Calculated properties

SnGeS2TeSe, nanosheet; rev-vdW-DF2 (remark: doubtful: it includes the strain energy of another functional's geometry); mixing energy relative to isostructural SnGeS2Se2 and SnGeS2Te2 sheets 19.34 meV/atom